Computed values

Task: estimate the r2SCAN result for a substitutional N impurity at the O site (N(O)) in IrLaSbO₆ [P312] (1-in-18 replacement).
Answer: density of states within about 0.4 eV of the Fermi level 0.242 states/eV per atom, spin polarisation near the Fermi level -42.65 %, net spin moment of the cell 2 μB and largest spin moment on one atom 0.518 μB

Task: estimate the PBEsol result for a substitutional Re impurity at the W site (Re(W)) (next to 8 V and 6 W) in W₃V₂Ta [P4/mmm] (1-in-12 replacement).
Answer: density of states within about 0.4 eV of the Fermi level 0.731 states/eV per atom

Q: What does HSE06 give for a neutral F monovacancy (V(F)) (2-fold site) in NbNaRb₂OF₅ [I4mm] (30 atoms per supercell) (remark: doubtful: the average over energy may be far from the value at the Fermi level itself, and can even change the other way)?
A: The density of states within about 0.4 eV of the Fermi level is 0.286 states/eV per atom.

Task: estimate the LDA result for a neutral Al-on-Ge antisite (Al(Ge)) (site 5 of 5) in AlZr₄Ge₇ [C2] (48 atoms per supercell).
Answer: density of states within about 0.4 eV of the Fermi level 0.246 states/eV per atom

Q: What does optB88-vdW give for ordered YAs₀.₇₅Sb₀.₂₅ [Cmmm]?
A: The density of states within about 0.4 eV of the Fermi level is 0.131 states/eV per atom.

Q: What does r2SCAN+D3(BJ)-ATM give for Ta substituting for Nb (8-fold site) in Nb5Se2 [I4/mmm] (1 in 25)?
A: The density of states within about 0.4 eV of the Fermi level is 0.684 states/eV per atom.

Task: estimate the BEEF-vdW result for a 2D form of V₂Te₃.
Answer: density of states within about 0.4 eV of the Fermi level 0.663 states/eV per atom

Q: What does r2SCAN give for a neutral Cu-on-Ca antisite (Cu(Ca)) (3-fold site) in Cu₂Ca₂Sr [Cc] (30 atoms per supercell)?
A: The density of states within about 0.4 eV of the Fermi level is 0.610 states/eV per atom.

Q: What does MS0 give for L12 InNi₃?
A: The density of states within about 0.4 eV of the Fermi level is 0.546 states/eV per atom, the spin polarisation near the Fermi level is -40.34 % and the largest spin moment on one atom is 0.434 μB.

Task: estimate the r2SCAN result for Mn₇YO₁₂ [Im3̄] (remark: not the ground state).
Answer: density of states within about 0.4 eV of the Fermi level 0.162 states/eV per atom, spin polarisation near the Fermi level 99.43 % and largest spin moment on one atom 3.620 μB

Q: What does PBEsol give for ZnCrTi₂ [P4/mmm]?
A: The density of states within about 0.4 eV of the Fermi level is 1.025 states/eV per atom.

Q: What does LDA give for Co4Ni6CuRu [I4/mmm]?
A: The density of states within about 0.4 eV of the Fermi level is 1.288 states/eV per atom, the spin polarisation near the Fermi level is -44.60 % and the largest spin moment on one atom is 1.755 μB.

Task: estimate the HSE06 result for a neutral Mg-on-In antisite (Mg(In)) (site 4 of 4) in In₉Mg₂Sr [P4/mmm] (24 atoms per supercell).
Answer: density of states within about 0.4 eV of the Fermi level 0.375 states/eV per atom

Task: estimate the OFR2 result for Si substituting for Al in Sr3Al2SnO9 [P-3m1] (25% Si) (remark: doubtful: the average over energy may be far from the value at the Fermi level itself, and can even change the other way).
Answer: density of states within about 0.4 eV of the Fermi level 0.480 states/eV per atom

Task: estimate the r2SCAN+D3(BJ)-ATM result for Sn₂GaIn₆ [C2/m].
Answer: density of states within about 0.4 eV of the Fermi level 0.431 states/eV per atom

Task: estimate the v2-sregTM result for a substitutional Mg impurity at the Sr site (Mg(Sr)) in AgPdSr₂ [P4/mmm] (1-in-16 replacement).
Answer: density of states within about 0.4 eV of the Fermi level 0.477 states/eV per atom

Task: estimate the rVV10 result for Mo₃TiGe₈ [Pm].
Answer: density of states within about 0.4 eV of the Fermi level 0.421 states/eV per atom

Task: estimate the rev-vdW-DF2 result for a substitutional Ag impurity at the Cu site (Ag(Cu)) (site 2 of 2) in famatinite-type Cu₃AsSe₄ (1-in-12 replacement).
Answer: density of states within about 0.4 eV of the Fermi level 0.409 states/eV per atom

Q: What does rVV10 give for NiCuAl2 [Fm-3m]?
A: The density of states within about 0.4 eV of the Fermi level is 0.239 states/eV per atom.

Task: estimate the r2SCAN+rVV10 result for a substitutional La impurity at the U site (La(U)) in V₂U [Fd3̄m] (1-in-8 replacement).
Answer: density of states within about 0.4 eV of the Fermi level 1.617 states/eV per atom

Q: What does HSE06 give for a neutral Co-on-Hf antisite (Co(Hf)) in Co₆Hf₂B [P4/mmm] (36 atoms per supercell) (remark: doubtful: the cells may be in different spin or electronic states, so their differences needn't come from the stated change)?
A: The density of states within about 0.4 eV of the Fermi level is 0.323 states/eV per atom, the spin polarisation near the Fermi level is 15.71 %, the net spin moment of the cell is 32.98 μB and the largest spin moment on one atom is 2.367 μB.

Task: estimate the HSE06 result for a neutral H interstitial defect (Hᵢ) in Rh₅ZrP [P4/mmm] (28 atoms per supercell).
Answer: density of states within about 0.4 eV of the Fermi level 0.467 states/eV per atom

Q: What does r2SCAN+rVV10 give for AlGaNiRu [Pmmm]?
A: The density of states within about 0.4 eV of the Fermi level is 0.296 states/eV per atom.

Task: estimate the EV93 result for Hf substituting for Ti in corundum-type Ti2O3 [R-3c] (1 in 16) (remark: doubtful: the average over energy may be far from the value at the Fermi level itself, and can even change the other way).
Answer: density of states within about 0.4 eV of the Fermi level 0.584 states/eV per atom